Computed values

| Crystal | Symmetry | Method | Result |
|---|---|---|---|
| Au2 Ca1 O16 S4 | C2/m | r²SCAN | m_e* (16° from c*) 9.9 m0; electron effective mass m_e* along the b direction 14 m0 |
| ordered Mg0.8Cd0.2S | P3m1 | r²SCAN | elastic modulus c11 88.4 GPa; elastic modulus c12 49.8 GPa; elastic modulus c13 42.8 GPa; elastic modulus c33 89.5 GPa; elastic modulus c44 18.5 GPa; elastic modulus c14 -0.1 GPa |